Calculated properties

compound & symmetry & case & method & remark & ²⁷Al nuclear quadrupole coupling constant (NQCC) [MHz] & net spin within the atom's Voronoi cell [electrons] \\
\hline
alpha-Al2O3 & R-3c & interstitial Al, charge -2, spin 1/2, about C3 symmetry, nucleus: Al with 3 O at 1.81 Å and 1 Al at 2.25 Å, 4.67 Å from the atom with the most spin & PBEsol on HSE06 geometries & the state is in doubt & -6.64 & 0.010 \\